Experimentally, La3InO (Pm-3m) has a band gap of 0 eV (perovskite, a metal, no gap).
Task: estimate the r2SCAN+rVV10 result for antiperovskite La₃InO in No. 221.
Answer: computed energy band gap 0.00 eV

Task: estimate the r²SCAN result for LaIrIn in No. 189.
Answer: computed energy band gap 0.00 eV

Task: estimate the r²SCAN result for LaAg₂Al₄Si in No. 129.
Answer: computed energy band gap 0.00 eV

Q: What does r²SCAN give for NiAgZn₂ in No. 123?
A: The computed energy band gap is 0.00 eV.